wurtzite ZnO (space group P6<sub>3</sub>mc)
functional: GGA-PBE
minimum optical phonon frequency ω<sub>min</sub> at the Γ point (imaginary modes negative): 90.80 1/cm

BiSe (space group F-43m)
functional: r2SCAN+D3(BJ)
remark: doubtful: it includes the strain energy of another functional's geometry
energy difference ΔE with respect to the P-3m1 phase: 504.7 meV atom⁻¹

Ag<sub>2</sub>SiO<sub>3</sub> (space group Cmcm)
functional: GGA-PBEsol
conduction-band effective mass: 0.64 mₑ

NiO (space group P6<sub>3</sub>mc), at the lattice parameters of ZnO
functional: GGA-PBEsol
mean nearest-neighbour distance: 1.973 angstrom
mean Ni-site bond distance (CN = 4): 1.975 angstrom

WTcO<sub>6</sub> (space group P4/mmm)
functional: PET-OMat-S (machine-learned potential)
c<sub>44</sub>: 72.43 GPa

ScAlO<sub>3</sub> (space group R32), at the lattice parameters of ScGaO<sub>3</sub>
functional: GGA-PBEsol
mean nearest-neighbour distance: 1.997 angstrom
mean Al-site bond distance (CN = 6): 1.994 angstrom

NaZnP (space group P4/nmm), -1.5% uniaxial strain parallel to [001]
functional: PET-OMAD-S (machine-learned potential)
strain energy per atom: 0.843 meV atom⁻¹
uniaxial tensile stress (negative in compression): -1.028 GPa

Al<sub>2</sub>InN<sub>3</sub> (space group P-3m1), ε<sub>biax</sub> = +2% in the (0001) plane
functional: GGA-PBE
remark: doubtful
direction-averaged hole mass m<sub>h</sub> (harmonic mean): 0.820 mₑ

BaSn<sub>2</sub>PAs (space group P4mm), under 1.5 GPa
functional: GGA-PBEsol
V/N: 31.8 Å³ per atom

Ca<sub>3</sub>Mg<sub>3</sub>FeP<sub>4</sub> (space group P6<sub>3</sub>mc)
functional: GGA-PBE
unit-cell parameter a: 8.726 angstrom
c-axis length: 6.826 angstrom

InGaAl2Se6 (space group Cm, No. 8), +1.2% biaxial strain in the (001) plane
functional: LDA
V/N: 27.0 Å³ per atom

HfSnGe<sub>2</sub>O<sub>8</sub> (space group Cmm2), ε<sub>biax</sub> = +0.75% in the (001) plane
functional: GGA-PBEsol
V/N: 11.0 Å³ per atom

Fe2SbPSe6, sheet
functional: HSE06
highest spin magnetic moment among all atomic sites: 1.427 μ_B

ScMnCo (space group Amm2), -1% biaxial strain in the (100) plane
functional: GGA-PBE
remark: doubtful
d<sub>max</sub> from Mn to its first coordination shell: 2.518 angstrom
relative change in the (100) interplanar spacing: 0.634 %

ordered SrI<sub>0.25</sub>Br<sub>1.75</sub> (space group Cm)
functional: r²SCAN
calculated density: 3.643 g/cm3
mean nearest-neighbour distance: 3.071 angstrom
unit-cell parameter a: 13.93 angstrom
lattice parameter b: 9.354 angstrom
c-axis length: 9.922 angstrom
cell angle beta (conventional cell): 133.0 degrees

AlB<sub>5</sub>N<sub>3</sub>P<sub>3</sub> (space group P-6m2)
functional: LDA
calculated lowest direct band-gap energy E<sub>dir</sub>: 0.520 eV